Computed values

4H-silicon carbide, complex formed by magnesium replacing silicon and a silicon-on-carbon antisite defect, Si at the h site, C at the k site, total moment 2 μB for q = +2 and 1 μB for q = +1, metastable geometry for q = +2 / DFT-HSE06 (remark: it has rearranged away from the named sites; one charge is never the lowest (negative U); such values missed their lab check) / Franck–Condon relaxation energy in charge state +2 after a vertical transition from charge state +1 0.60 eV / dimensionless Huang–Rhys coupling constant S for the defect relaxing in charge state +2 from its charge +1 geometry 17 / effective vibrational energy ħΩ of the charge +2 state along the +2/+1 configuration coordinate 31 meV / Franck–Condon relaxation energy in charge state +1 after a vertical transition from charge state +2 0.73 eV / dimensionless Huang–Rhys coupling constant S for the defect relaxing in charge state +1 from its charge +2 geometry 19 / effective vibrational energy ħΩ of the charge +1 state along the +2/+1 configuration coordinate 35 meV
gas-phase dissociative ionization e⁻ + Ti(GeH3)(NMe2)3 → Ti(NMe2)3⁺ + GeH3 + 2 e⁻ / ωB97M-V//ωB97X-D3(BJ) (remark: not checked against measurements) / thermochemical threshold Eth(0 K) 8.12 eV
gas-phase reaction Al(CH3)3 + Si(OH)3(Si(OH)3) → Al(Si(OH)3)(CH3)2 + Si(OH)3(CH3), second reactant: a molecular model of an oxygen vacancy, which is an Si-Si bond; surface modeled: silica / PW6B95-D3(BJ)//ωB97X-D3(BJ) (remark: not checked against measurements; another of the model's groups binds in the highest saddle, which may lie too low) / enthalpy change at 298 K from the separated reactants to the singlet activated complex of step 2 of 2 -44.9 kJ/mol
cubic zinc selenide, iron interstitial, defect conc. 1E20/cm3, q = +1, 3 unpaired e⁻, excl. free-carrier scattering / r2SCAN + T-matrix and Boltzmann transport (remark: this method missed its lab check on dopants that give free carriers; the defect's scattering is probably a little low; leaves out scattering by the defect's spin or reorientation) / lattice thermal conductivity at 300 K with defect scattering from force-constant changes only (defect mass neglected) 13.9 W/m·K
amorphous SiO2 on amorphous InGaZnO4 (model 2), O vacancy (charge 0; 5.7 Å into the amorphous SiO2 from the interface; nearest its centre are Si at 1.2 Å, Si at 1.4 Å and O at 2.2 Å) in a stack / PBEsol on HSE06 geometries (remark: atoms' shifts narrowly missed their lab check; one small model of the interface) / initial-state shift in the 2p binding energy of one silicon atom caused by the defect centered 1.2 Å away -0.21 eV / initial-state shift in the 2p binding energy of one silicon atom caused by the defect centered 1.4 Å away -0.19 eV / initial-state ΔBE(O 1s) due to the defect (single atom, lower ΔBE of 2 site types 2.2 Å from defect center) 0.01 eV / change in O 1s binding energy on introducing the defect (initial-state model, single atom, higher in value of 2 kinds of site 2.2 Å from the defect centre) 0.14 eV / initial-state shift in the 1s binding energy of one oxygen atom caused by the defect centered 2.3 Å away 0.08 eV / initial-state ΔBE(O 1s) due to the defect (single atom, lower ΔBE of 2 site types 2.5 Å from defect center) -0.02 eV
solid Cr(C12H18)(CO)3 (C12H18 has SMILES Cc1c(C)c(C)c(C)c(C)c1C), molecular crystal, orthorhombic, Pbca, Z = 8 / rev-vdW-DF2 (remark: this method missed its lab check on differences between like compounds) / zero-point contribution to ΔH_sub -3.4 kJ/mol
amorphous HfO2 with 6.7 OH/nm², band of the O-H stretch of OH bonded to two Hf (one mode per cell) at the reacting site before the step O-H* + SiMe3(NMe2) → O-SiMe3* + HNMe2, 1.2 nm² supercell / r2SCAN+rVV10 (remark: not checked against measurements; one small patch, and a learned potential made the glass) / IR intensity per cell from the dynamic dipole normal to the surface 41 km/mol
surface decomposition of AlH(CH3)Cl* to AlH(CH3)* + Cl* on the Al termination of Ni2Al3(10-11) / harmonic transition-state theory on rev-vdW-DF2 (remark: this method missed its lab check on barriers; an earlier saddle may be higher) / log10 of the forward rate constant in s⁻¹ at 200 °C 10.2 / log10 of the forward rate constant in s⁻¹ at 300 °C 10.6 / log10 of the forward rate constant in s⁻¹ at 400 °C 10.9 / log10 of the reverse rate coefficient in s⁻¹ per surface site at 300 °C, for unit coverages of the reacting species 9.1 / log10 of the reaction probability per incident gas molecule at 300 °C 0.0
monoclinic zirconia (P21/c, No. 14), iridium replacing zirconium, charge +2, spin 3/2, about C1 symmetry, nucleus: Zr with 7 O at 2.03 to 2.42 Å, 3.4 Å from the atom with the most spin / r2SCAN on HSE06 geometries (remark: hardly checked against measurements for such a metal; the isotropic part is numerically unsure by about 3 MHz; the isotropic part lacks core polarization; in a test radical the isotropic part was over 25% off the all-electron value) / ⁹¹Zr isotropic hyperfine coupling constant -4.26 MHz
amorphous gallium-zinc oxide (1:1 Ga:Zn), Zn atom (bonded to 4 O; 2.28 Å from the defect) at interstitial H (charge -1; as H on metal; nearest metals Zn at 1.7 Å, Zn at 1.8 Å, Zn at 2.3 Å, Zn at 2.4 Å and Zn at 2.7 Å) / HSE06 on r2SCAN geometries (remark: such values missed their lab check; a learned potential made the glass; usually not the lowest form at this charge; includes a lasting rearrangement of the glass) / ⁶⁷Zn C_Q 12.3 MHz
Al(C2H5)(EtCp) adsorbed on Al-terminated NiAl(100) / rev-vdW-DF2 (remark: an adsorbate's ring lies on the surface, and has nearly left its metal; some starts fell apart, so it may be short-lived) / shortest bond from adsorbate Al to surface Al 2.73 Å / shortest C–Al bond length between adsorbate and surface 2.03 Å / length of the longest Al-C bond within the adsorbed species 2.04 Å / r_max(C–C), adsorbate-internal bonds 1.56 Å
near-interface V_Ga at HfO2/GaN(0001), 1.6 Å into the GaN from interface 2, the N face, (000-1), of GaN against HfO2, at a site bonded to 4 N, Fermi level at the VBM of GaN, against α-Ga / HISS (remark: one site in one model; the defect moves or rebonds away from this site; includes a wider rearrangement of the stack; not converged with the cell's size; a hybrid's energy for a metal is a doubtful reference; not checked against measurements) / formation energy of the defect with charge q = +4 -3.26 eV